Simulation summary

SevenNet-l3i5 (machine-learned potential) run on W2NbIr [P42/mmc] (remark: without LO-TO splitting) finished: highest-frequency Γ mode without LO–TO splitting = 305 cm⁻¹
DFT-r2SCAN run on Cs2KPdCl5F [Cm], fixed Rb2KPdCl5F cell (remark: without LO-TO splitting) finished: highest-frequency Γ mode without LO–TO splitting = 486 cm⁻¹
HISS run on Cd3Sn [Pm-3m] (remark: without LO-TO splitting) finished: highest-frequency Γ mode without LO–TO splitting = 114 cm⁻¹
DFT-HSE06 run on Pd3In [Pm-3m], -1% uniaxial strain along [001] finished: calculated bandgap energy = 0.0 eV